First-principles data

## TaSiC2 (space group P3m1)
GGA-PBEsol results
formation energy from the elements: 0.0 eV/atom

## CuTa (space group C2/m), -1.5% uniaxial strain along [100]
GGA-PBEsol results
density of states within about 0.2 eV of the Fermi energy: 0.749 states/eV per atom
strain energy: 0.808 meV/atom
uniaxial stress (tension positive): -1.285 GPa

## Al₆NbTi (space group C2/m)
GGA-PBEsol results
density of states within about 0.2 eV of the Fermi energy: 0.335 states/eV per atom

## Ni₂Co₃Si₁₀ (space group Immm), +1% biaxial strain in the (001) plane
GGA-PBEsol results
density of states within about 0.4 eV of the Fermi energy: 0.219 states/eV per atom
strain energy: 2.368 meV/atom
mean in-plane stress (negative in compression): 3.245 GPa